First-principles data

[r2SCAN] Y3PdZn3Si2 (10-10) [P-62m, hexagonal], d_slab = 17.6 Å: work function Φ = 2.97 eV
[r2SCAN] Zr6CoSn2 [P-62m, hexagonal], neutral v_Zr (14-fold site), periodic cell with 27 atoms: density of states N(E) averaged over approximately EF ± 0.4 eV = 0.956 states/eV per atom
[PET-OMat-S (machine-learned potential)] Ir3Ni [P4/mmm, tetragonal], neutral v_Ni, in the iridium-rich limit, using a cell of 32 atoms: E_f = 1.80 eV
[r2SCAN] Co6PtNi2Al3 [P-1, triclinic], Pd_Ni, 1 out of 4: density of states N(E) averaged over approximately EF ± 0.4 eV = 0.649 states/eV per atom, spin polarization P close to the Fermi level = -49.68 %, net magnetic moment of the simulation cell (spin only) = 22.29 Bohr magnetons, maximum local spin moment = 1.887 Bohr magnetons
[PBEsol+SOC] tetragonal hafnium oxide, Co_Hf, dopant: Co, 25% (remark: doubtful: the moment doesn't fit the electron count, so bands are partly filled on this k-mesh): net magnetic moment of the simulation cell (spin only) = 4.873 Bohr magnetons, maximum local spin moment = 3.038 Bohr magnetons, largest absolute orbital contribution to an atom's magnetic moment = 0.045 Bohr magnetons
[MACE-MPA-0 (machine-learned potential)] RuI3 (ruthenium(III) iodide) [P6_3/mcm, hexagonal], neutral I_Ru, in the iodine-rich limit, using a cell of 24 atoms (remark: doubtful: it includes the strain energy of another functional's geometry): E_f = 0.94 eV
[PET-OMat-S (machine-learned potential)] Pd6NiCu [C2/m, monoclinic], neutral Pd_Cu, 32-atom simulation cell, with respect to the elemental phases: E_f = 0.28 eV
[LDA] Ge11Si [R3], neutral Si interstitial, 48-atom cell, Si-rich (remark: doubtful: it includes the strain energy of another functional's geometry): E_f = 3.18 eV
[MACE-MPA-0 (machine-learned potential)] Ca2Ni4AlGa3 [C222, orthorhombic]: Voigt–Reuss–Hill shear modulus = 30.79 GPa, Young's modulus E in the Hill approximation = 81.21 GPa, highest zone-center phonon frequency of the computed cell = 253.5 cm⁻¹, CaNi2Ga2–CaNi2Al2 mixing energy (I4/mmm endmembers as reference) = 1.206 meV per atom, Poisson's ratio (Voigt–Reuss–Hill average) = 0.319, longitudinal wave velocity of the polycrystalline aggregate = 4.636 km/s
[LDA] Mg3In2Ga [Cmmm, orthorhombic]: density of states N(E) averaged over approximately EF ± 0.4 eV = 0.371 states/eV per atom
[r2SCAN] Mg2Si (magnesium silicide) [Pnma, orthorhombic]: unit cell dimension a = 7.001 Å, b = 4.194 Å, c-axis lattice parameter = 7.990 Å
[HSE06+D3] ZnAs2F12 [P-1, triclinic], two-dimensional crystal, 2-layer-thick film: cleaving energy = 0.14 J/m^2
[LDA] Fe2Co [Fmmm], (001) surface, 5.9 Å film: density of states N(E) averaged over approximately EF ± 0.2 eV = 0.970 states/eV per atom, spin polarization P close to the Fermi level = -66.73 %, maximum local spin moment = 2.778 Bohr magnetons
[HISS] Sr2Ag2NiO2Se2 (100) [I4/mmm, tetragonal], d_slab = 4.0 Å (remark: doubtful: it includes the strain energy of another functional's geometry): surface energy σ = 0.92 J/m^2
[PBEsol] CdSiP2 [I-42d], Zn substituting for Si, 1 in 8: substitutional energy = 1.76 eV
[r2SCAN] Ag5Pb2O6 [P-31m, trigonal]: density of states N(E) averaged over approximately EF ± 0.4 eV = 0.104 states/eV per atom
[rVV10] In2SeS [Imm2], sheet, 1 layer: average electron effective mass = 0.20 m_e
[PBEsol] ZrPd14Au [P4/mmm], neutral Pd vacancy (site 3 of 5), 32-atom cell, from the pure elements: E_f = 1.72 eV
[r2SCAN-L] Ti3Si2Ge4 [C2]: density of states N(E) averaged over approximately EF ± 0.4 eV = 0.441 states/eV per atom
[PBEsol] Sc2Te3 (scandium(III) telluride) [R-3c, rhombohedral], (0001) face, d_slab = 9.9 Å: IP = 5.31 eV
[HSE06] Ru2PtAg [R3m], (11-20) surface, 6.8 Å film (remark: doubtful: it includes the strain energy of another functional's geometry): surface energy σ = 2.19 J/m^2
[WC] Ge3Si [I-42d]: calculated max. energy gap near EF = 0.500 eV, calculated gap between the highest occupied and lowest unoccupied levels = 0.500 eV
[HSE06] Ba3W2O9 [R-3m, rhombohedral]: unit cell dimension a = 5.731 Å, c-axis lattice parameter = 20.94 Å
[TASK] Na2YInSe4 [P2/m, monoclinic]: calculated band gap Eg = 1.90 eV
[r2SCAN] Li5CuO4 (100) [P-1, triclinic], d_slab = 9.9 Å: electron affinity = 3.06 eV
[HSE06] PbI2 (lead iodide), Sn_Pb in a sheet, 1 out of 12: electron affinity = 3.72 eV
[HSEsol] SnS (tin monosulfide) [Amm2, orthorhombic], N_S (4-fold site), 1 out of 12: density of states N(E) averaged over approximately EF ± 0.4 eV = 0.136 states/eV per atom
[SevenNet-l3i5 (machine-learned potential)] HfZr2TiS4O4 [C2, monoclinic]: average volume per atom = 18.3 Å³/atom
[PBEsol] Rh4NiZn (010) [C2/m, monoclinic], d_slab = 7.9 Å: work function Φ = 4.41 eV
[HISS] Mo2Si5C7 [R3m], P substituting for Si (site 4 of 5), 5% P: density of states N(E) averaged over approximately EF ± 0.4 eV = 0.171 states/eV per atom
[r2SCAN] Rh4NiSi2 [R-3m], neutral Rh vacancy (5-fold site), 28-atom cell: average outward displacement of the defect's nearest neighbors = -0.462 Å, largest atomic shift in the host crystal = 2.367 Å
[PET-OMat-S (machine-learned potential)] TiNbWAl9 [Cm, monoclinic], Mo_Nb, 1 out of 5: substitutional energy = 0.46 eV